1. monoclinic SrZrO3 (C2/c, No. 15), (110)-oriented surface, 11.1 Å thick layer: DFT (PBEsol) ionization potential 4.69 eV
2. La2Cu2SO3 (R-3m): HSE06 hybrid DFT calculated energy band gap 3.45 eV
3. tetragonal Ti4Pd (I4/mmm, No. 139), tungsten substitutional on titanium (W_Ti) (next to 1 Pd and 13 Ti), 1-in-20 replacement: r2SCAN meta-GGA DOS within ~0.4 eV of E_F 1.068 states/eV per atom
4. MoIr2Al8 (Immm), neutral Mo vacancy, 44-atom cell, from the pure elements: r2SCAN+rVV10 ΔE_f 1.24 eV